First-principles data

Calculations on a surface Ti atom (bonded to 5 N, and to C of the adsorbate; 0.1 Å above the adsorbate-free surface's top heavy atom) beside the adsorbed product of the step GaMe3 → GaMe2* + Me* on bare TiN(100) (coverage 0.86 per nm²) with r2SCAN ΔSCF on r2SCAN+rVV10 geometries (remark: its lab check passed, but had no case like this; the program warned about the relaxation's electronic state; its calibration, in a metal, may not carry over; the product may have lower forms) yield a Ti 2p3/2 binding energy (referenced to the Fermi level, calibrated to one measured line) of 455.15 eV.